## Y6SnSb5 (C2/m, No. 12), 121Sb Mössbauer spectrum
r2SCAN+rVV10 results
⟨δ⟩ relative to InSb: 1.33 mm/s

## BaRh6Sb4 (P-6m2, No. 187), 121Sb Mössbauer spectrum
DFT (r2SCAN) results
⟨δ⟩ relative to InSb: 1.64 mm/s

## La2ZrRh4Sb3 (P-4m2), 121Sb Mössbauer spectrum
DFT (r2SCAN) results
⟨δ⟩ relative to InSb: 2.36 mm/s

## CsSb2 (C2/m, No. 12), 121Sb Mössbauer spectrum
r2SCAN+rVV10 results
⟨δ⟩ relative to InSb: -1.13 mm/s

## Sc5Sb3 (Pnma), 121Sb Mössbauer spectrum
DFT (r2SCAN) results
⟨δ⟩ relative to InSb: 1.80 mm/s

## Ca2La4Sb3N2 (I4/mmm), 121Sb Mössbauer spectrum
r2SCAN+rVV10 results
⟨δ⟩ relative to InSb: 1.45 mm/s

## In11Sb3O24 (P1, No. 1), 121Sb Mössbauer spectrum
DFT (r2SCAN) results
⟨δ⟩ relative to InSb: 7.75 mm/s

## Ba2AgZn3Sb4 (P-4m2, No. 115), 121Sb Mössbauer spectrum
r2SCAN+rVV10 results
⟨δ⟩ relative to InSb: -0.04 mm/s

## Ca2Ni3IrSb4 (P-4m2, No. 115), 121Sb Mössbauer spectrum
DFT (r2SCAN) results
⟨δ⟩ relative to InSb: 1.23 mm/s

## FeSb3(PO4)6 (R3, No. 146), 121Sb Mössbauer spectrum
DFT (r2SCAN) results
⟨δ⟩ relative to InSb: 10.07 mm/s

## Sr2CuAu3Sb4 (P-4m2, No. 115), 121Sb Mössbauer spectrum
r2SCAN+rVV10 results
⟨δ⟩ relative to InSb: -0.53 mm/s

## IrPdSb6 (C2/m, No. 12), 121Sb Mössbauer spectrum
r2SCAN+rVV10 results
⟨δ⟩ relative to InSb: -0.86 mm/s

## Ca2NiPt3Sb4 (P-4m2, No. 115), 121Sb Mössbauer spectrum
DFT (r2SCAN) results
⟨δ⟩ relative to InSb: 0.68 mm/s

## Sr2SnSb4 (P-4m2, No. 115), 121Sb Mössbauer spectrum
r2SCAN+rVV10 results
⟨δ⟩ relative to InSb: -0.69 mm/s

## Hf2TiPt4Sb4 (I-42m, No. 121), 121Sb Mössbauer spectrum
DFT (r2SCAN) results
⟨δ⟩ relative to InSb: 1.81 mm/s

## BaPdCuSb2 (P4/nmm, No. 129), 121Sb Mössbauer spectrum
DFT (r2SCAN) results
⟨δ⟩ relative to InSb: 0.20 mm/s